Computed values

Calculations on the etch step (*O)3SiF + COF2(g) → (*O)2SiF2 + *OCOF (COF2 breaking the Si-O back bond) on a-SiO2 with F at an areal density of 4.1 × 10¹⁴ cm⁻² (site: Si, initial bonds: F 1.56 Å, O 1.61 Å, O 1.62 Å, O 1.64 Å, bond broken: 1.64 Å, cell area: 1.45 nm²) with r2SCAN+rVV10 (remark: one patch of a glass that a learned potential made; one site of one small amorphous model; the surface is metastable, as it has a lower form) yield a Si-F distance at the transition state (a bond that the reaction forms) of 1.88 Å, a O-C distance at the transition state (a bond that the reaction forms) of 1.61 Å, a F-C distance at the transition state (a bond that the reaction breaks) of 1.67 Å, a Si-O distance at the transition state (a bond that the reaction breaks) of 1.81 Å and a lower bound on the transition state's imaginary frequency of 293 cm-1.